Simulation summary

[rMS-RPBEl] HfSn3SSe7 (P3m1), substitutional Sb on the Se site (Sb_{Se}) (site 4 of 7), site fraction 1/21 (remark: doubtful: the moment doesn't fit the electron count, so bands are partly filled on this k-mesh): M_tot per cell = 0.750 μB, highest spin moment of any atom = 0.122 μB
[r2SCAN meta-GGA] stannite silver zinc tin sulfide, substitutional Mn on the Ag site (Mn_{Ag}), site fraction 1/8 (remark: doubtful: the moment doesn't fit the electron count, so bands are partly filled on this k-mesh): M_tot per cell = 4.606 μB, highest spin moment of any atom = 4.324 μB
[r2SCAN meta-GGA] Ba3V4O13 (C2/c), substitutional H on the O site (H_{O}) (site 1 of 7), site fraction 1/26: M_tot per cell = 1 μB, highest spin moment of any atom = 0.362 μB
[HSE06 hybrid DFT] half-Heusler TiPtGe (F-43m), substitutional Ir on the Ti site (Ir_{Ti}), site fraction 1/8: M_tot per cell = 1 μB, highest spin moment of any atom = 0.491 μB
[HSE06 hybrid DFT] Mo2V2S3Te5 (P3m1), Sb substituting for Mo (site 1 of 2), 1 in 6 (remark: doubtful: the cells may be in different spin or electronic states, so their differences needn't come from the stated change): M_tot per cell = 6.422 μB
[DFT (PBEsol)] LaSc3O6 (R3), Sr substituting for La, 1 in 4 (remark: doubtful: the moment doesn't fit the electron count, so bands are partly filled on this k-mesh): M_tot per cell = 0.833 μB, highest spin moment of any atom = 0.065 μB
[BEEF-vdW] ordered ZnSe0.5Te0.5 (P3m1), neutral Zn-site vacancy (V_{Zn}) (site 4 of 8), 48-atom simulation cell (remark: doubtful: the moment doesn't fit the electron count, so bands are partly filled on this k-mesh): M_tot per cell = 0.859 μB, highest spin moment of any atom = 0.114 μB
[DFT-LDA] Ga8TeSe5S2 (P1), neutral Te on the Ga site (Te_{Ga}) (site 6 of 8), 32-atom simulation cell (remark: doubtful: the moment doesn't fit the electron count, so bands are partly filled on this k-mesh): M_tot per cell = 0.558 μB, highest spin moment of any atom = 0.142 μB
[r2SCAN+D3(BJ)-ATM] K2NiF4-type Ba2ZrO4, substitutional C on the O site (C_{O}) (next to 2 Zr), site fraction 1/20: M_tot per cell = 2 μB
[r2SCAN+D3(BJ)-ATM] GaAl7As4Sb4 (R3m), neutral As vacancy (site 1 of 4), 48-atom cell: M_tot per cell = 1 μB, highest spin moment of any atom = 0.125 μB
[r2SCAN+D3(BJ)] InGa3TeSe3 (P3m1), neutral In on the Te site (In_{Te}), 32-atom simulation cell (remark: doubtful: the moment doesn't fit the electron count, so bands are partly filled on this k-mesh): M_tot per cell = 0.778 μB, highest spin moment of any atom = 0.117 μB
[r2SCAN meta-GGA] SrCaSi (P31m), substitutional Ga on the Si site (Ga_{Si}) (next to 6 Ca and 3 Sr), site fraction 1/9 (remark: doubtful: the moment doesn't fit the electron count, so bands are partly filled on this k-mesh): M_tot per cell = 0.750 μB, highest spin moment of any atom = 0.061 μB
[HSE06 hybrid DFT] Ba3ScRu2O9 (P-3m1), substitutional K on the Ba site (K_{Ba}) (site 1 of 2), site fraction 1/6: M_tot per cell = 0.000 μB, highest spin moment of any atom = 1.961 μB
[DFT (PBEsol)] NaCa2TlI6 (Amm2), Te substituting for I (site 1 of 4), 1 in 18: M_tot per cell = 1.001 μB, highest spin moment of any atom = 0.365 μB
[DFT (PBEsol)] Mg4NiO5 (C2/m), substitutional Ga on the Ni site (Ga_{Ni}), site fraction 1/5: M_tot per cell = 7 μB, highest spin moment of any atom = 1.442 μB
[AK13] Sr4HfCoO8 (Cmmm), neutral O self-interstitial (O_{i}), 28-atom simulation cell: M_tot per cell = 2 μB, highest spin moment of any atom = 0.894 μB
[r2SCAN+D3(BJ)-ATM] Zr2N2Se (P6_3/mmc), substitutional Si on the N site (Si_{N}), site fraction 1/16 (remark: doubtful: the moment doesn't fit the electron count, so bands are partly filled on this k-mesh): M_tot per cell = 0.778 μB, highest spin moment of any atom = 0.159 μB
[r2SCAN meta-GGA] rocksaline MgMoN2, substitutional Mn on the Mg site (Mn_{Mg}), doped with 5.56% manganese: M_tot per cell = 5 μB, highest spin moment of any atom = 4.110 μB
[DD-PBE0] thallium(I) orthoborate (P6_3/m), neutral Tl-site vacancy (V_{Tl}), 28-atom simulation cell (remark: doubtful): M_tot per cell = 0.000 μB, highest spin moment of any atom = 0.000 μB
[r2SCAN+rVV10] Sr2Sb2O2S3 (C2/m), neutral Sb interstitial, 27-atom cell: M_tot per cell = 1 μB, highest spin moment of any atom = 0.145 μB
[r2SCAN meta-GGA] ilmenite-type CuVO3 (R-3), Cd substituting for V, 1 in 8: M_tot per cell = 3 μB, highest spin moment of any atom = 0.483 μB
[HSE06 hybrid DFT] ordered PbS0.875Se0.125 (Cmmm), neutral Pb on the S site (Pb_{S}) (site 1 of 3), 32-atom simulation cell (remark: doubtful): M_tot per cell = 0.500 μB, highest spin moment of any atom = 0.106 μB
[DFT-LDA] Hf2ZrTiS8 (P3m1), neutral S-site vacancy (V_{S}) (site 8 of 8), 36-atom simulation cell (remark: doubtful): M_tot per cell = 0.001 μB
[r2SCAN meta-GGA] MgCdZnO3 (P6_3mc), neutral Zn self-interstitial (Zn_{i}), 48-atom simulation cell (remark: doubtful): M_tot per cell = 0.203 μB, highest spin moment of any atom = 0.010 μB
[r2SCAN meta-GGA] wurtzite beryllium oxide (P6_3mc), substitutional P on the O site (P_{O}), doped with 4.17% phosphorus: M_tot per cell = 1 μB, highest spin moment of any atom = 0.296 μB
[DFT (PBEsol)] Mg3MoO6 (R-3), neutral interstitial H (H_{i}), 40-atom simulation cell: M_tot per cell = 1 μB
[r2SCAN+rVV10] Ta4Mn5Al (P4/mmm), neutral Al-site vacancy (V_{Al}), 40-atom simulation cell (remark: doubtful): M_tot per cell = 18.32 μB
[SCAN+rVV10] Tl5Te2Br (I4/mcm), neutral Br-site vacancy (V_{Br}), 32-atom simulation cell (remark: doubtful): M_tot per cell = 0.192 μB, highest spin moment of any atom = 0.006 μB
[r2SCAN+D3(BJ)-ATM] GaAl2As3 (P63mc), Ge substituting for As (next to 4 Al), 1 in 24 (remark: doubtful: the moment doesn't fit the electron count, so bands are partly filled on this k-mesh): M_tot per cell = 0.555 μB, highest spin moment of any atom = 0.115 μB
[TASK] rutile germania (P4_2/mnm), substitutional Rh on the Ge site (Rh_{Ge}), site fraction 1/8: M_tot per cell = 1 μB
[r2SCAN+D3(BJ)] MoPt7N16 (P1), closely spaced impurity pair: M_tot per cell = 2.001 μB, highest spin moment of any atom = 0.653 μB
[RS-DDH] chalcopyrite magnesium silicon arsenide (I-42d), substitutional Sc on the Mg site (Sc_{Mg}), site fraction 1/16 (remark: doubtful): M_tot per cell = 1 μB